DFT results

LAK with a full core hole on r²SCAN geometries gives an O atom (neighbours Ga at 1.82 Å (which has 4 O), In at 2.08 Å (5 O), In at 2.15 Å (6 O)) in a-InGaO (In:Ga = 1:1) (defect-free, melt-quenched sample 1, broadened by 1 eV, energy scale aligned to the experimental peak of ZnO) (remark: such values missed their lab check; a learned potential made the glass) an onset of the O K-edge absorption (where the cross-section reaches 0.25 Mb) of 531.91 eV, a centroid of the O K-edge absorption (over 528 to 548 eV) of 538.69 eV, a peak energy of the O K-edge absorption (1st of 4 peaks) of 533.7 eV, a peak energy of the O K-edge absorption (2nd of 4 peaks) of 536.5 eV, a peak energy of the O K-edge absorption (3rd of 4 peaks) of 541.4 eV and a peak energy of the O K-edge absorption (4th of 4 peaks) of 545.9 eV.
r²SCAN molecular dynamics gives the recoil ejection of Al from the surface of bare AlN(10-10) (kick along the outward normal to the Al atom, which has 3 Al-N bonds to the surface and lies 0.21 Å below the highest atom, 0.93 nm² cell at 0 K, one trajectory after a recoil of 13.92 eV) a force pulling the Al back (at 5.49 fs) of 4.82 eV/Å, a force pulling the Al back (at 11.51 fs) of 5.17 eV/Å, a force pulling the Al back (at 17.22 fs) of 5.11 eV/Å, a force pulling the Al back (at 25.21 fs) of 2.21 eV/Å, a force pulling the Al back (at 34.24 fs) of 2.23 eV/Å and a force pulling the Al back (at 42.66 fs) of 2.03 eV/Å.
DFT-LDA predicts that polar orthorhombic (Pca21) Hf0.5Zr0.5O2 with Al on 12.5% of the cation sites and F on 6.25% of the anion sites (stress-free, one quasi-random Hf14Zr14Al4O60F4 cell, uniform polarization reversal through the tetragonal structure) (remark: the same calculation in r2SCAN+rVV10 missed its lab check; a more distorted form of the stress-free polar phase is lower; the tetragonal structure is distorted; real films switch at far lower fields) has an intrinsic coercive field from the path's steepest slope (forward) of 16.4 MV/cm and an intrinsic coercive field from the path's steepest slope (backward) of 16.0 MV/cm.
DD-PBE0 on HSE06 geometries predicts that the complex formed by a N dopant on an O site and a N dopant on an O site (N_O–N_O) in α-Al2O3 (charge +2, spin 1, about C1 symmetry, nucleus: N with 1 N at 1.28 Å and 3 Al at 1.94 to 2.25 Å, part of the defect and with the most spin) has an isotropic ¹⁴N hyperfine coupling a of 11.7 MHz, an axial ¹⁴N hyperfine coupling b (A∥ = a + 2b) of -11.5 MHz, a quadrupole coupling eQVzz/h of ¹⁴N of -1.66 MHz and a net spin on the atom (in its Voronoi cell) of 0.817 electrons.
HSE06 hybrid DFT predicts that a Hf-site vacancy (V_Hf) in hafnon (HfSiO4) (most stable geometry for each charge state) (remark: a doubtful state; not checked against measurements) has a transition level above valence band (-2/-4) of 2.14 eV.
rev-vdW-DF2 predicts that surface-bound SiHF2 on silicon-terminated tetragonal MoSi2(112) (remark: some starts fell apart, so it may be short-lived) has a net Bader charge on the adsorbate of -0.12 e, a work function change on adsorption (one adsorbate per 1.24 nm²) of 0.35 eV and a highest harmonic wavenumber of the adsorbate of 2149 cm-1.
r²SCAN+rVV10 with PBEsol's Born charges and ε∞ gives a rutile TiO2 supercell (8 formula units) with 1 Si substituting for Ti (single-domain (110)-oriented film, pseudomorphic on MoO2, Cm symmetry, axes of the ideal rutile cell with a ≤ b, at 0 K and constant strain) (remark: this method missed its lab check; for one orientation of the dopants; the cell is polar, so this may be a frozen ferroelectric's response; undoped rutile TiO2 comes out much too soft) a lowest principal static permittivity of 40.2, a middle principal static permittivity of 65.6 and a highest principal static permittivity of 67.5.
ωB97M-V//ωB97X-D3(BJ) predicts that gaseous Cu(OiPr) (name: isopropoxocopper) has a Cu 4s share of the extra electron's orbital in the relaxed anion of 70 %, a O 2p share of the extra electron's orbital in the relaxed anion of 8 %, a Cu 3d share of the extra electron's orbital in the relaxed anion of 4 %, a share of the extra electron's orbital in the relaxed anion that lies outside the free atoms' occupied shells of 15 % and a root-mean-square radius of the extra electron's orbital in the relaxed anion of 2.2 Å.